Simulation summary

With DFT-r2SCAN, we obtain for diffusion of interstitial nitrogen in cubic CaF2 (space group No. 225) (path: the lowest for long-range travel, charge -1) (remark: a rival form or path lies close; the supercell may bias an open shell's anisotropy; not checked against measurements) a lowest principal value of the elastic dipole difference, saddle point minus orientation-averaged ground state (positive = expansive) of 0.7 eV, a middle principal value of the elastic dipole difference between the transition state and the orientational average of the ground state, positive for expansion of 3.4 eV and a maximum eigenvalue of the elastic dipole difference P_saddle − ⟨Pgs⟩, with ⟨ ⟩ the average over orientations (positive = expansive) of 4.4 eV.
With DFT-HSE06, we obtain for the selenium–germanium complex (Se_{Si}–Ge_{Si}) in Si (net spin 0 μB at charge +2 and 1 μB at charge +1) (remark: such energies were too low in their lab check) a vertical emission energy for radiative electron capture at charge state +2 of 0.55 eV, a vertical photoionization energy for electron emission from charge state +1 of 0.60 eV, a vertical PL energy, valence band hole captured by the defect at q = +1 of 0.53 eV and a Franck-Condon photoionization energy for hole release from charge +2 of 0.59 eV.
With DFT-HSE06, we obtain for an O vacancy with added NH near the interface of amorphous HfO2 on amorphous SiO2 (0.3 Å into the amorphous HfO2 from interface 1) (remark: one site in one model; a metastable level; the glass itself may hold the carrier; this method missed its lab check) an Et − Ev (+1/0), a-HfO2 of 0.97 eV and an Et − Ev (0/-1), a-HfO2 of 5.37 eV.
Calculations on HCOOH* → COOH* + H* on Cp-precovered Rh(111) (1.9 Cp/nm²) (1.57 nm² cell) with optB88-vdW//rev-vdW-DF2 (remark: the same calculation in rev-vdW-DF2 missed its lab check on clean surfaces' barriers; any barrier to entering the layer is left out) yield an energy of the activated complex relative to the reactant in the gas phase of -0.26 eV.
Calculations on Ba-W co-doped m-HfO2 (P21/c), 3.12 cat% Ba and 3.12 cat% W (stress-free, one quasi-random Hf30BaWO64 cell) with DFT (LDA) yield an orientationally averaged static dielectric constant, clamped cell of 18.7, a minimum principal static dielectric constant (clamped, constant strain) of 15.2, an intermediate principal value of the clamped static dielectric tensor of 19.5 and a highest principal static k value at fixed strain of 21.4.
Calculations on the band of the symmetric N-C stretch of CH3 bonded to N (mixed with the rock of CH3 bonded to N; Si-N stretch of N bonded to two C and Si; one mode per cell) at the reacting site after the step SiMe3(NMe2) → SiMe3* + NMe2* on clean β-Si3N4(0001) surface (1.5 nm² cell) with DFT-PBEsol (remark: not checked against measurements; the product may have lower forms; rough, from few k-points) yield an integrated IR absorption intensity per cell, summed over both in-plane polarisations of 56 km/mol.
With ωB97X-D3(BJ), we obtain for gaseous RuH(OSi(NH2)3)(C6H6) a permanent electric dipole moment (μ) of 2.83 D.
Calculations on the band of the Ru-C stretch of CH2 bonded to C and Ru (mixed with the skeletal bend at CH bonded to two C, Pt and Ru; one mode per cell) at the reacting site after the step Pt(MeCp)Me3 → C9H15Pt* + H* (Pt(MeCp)Me3 dissociates at a C-H bond of the ring's methyl) on pristine Ru(0001) (1.0 nm² cell) with DFT-PBEsol (remark: the product may have lower forms) yield a d_avg of the bonds involved in the stretching mode of 2.152 Å.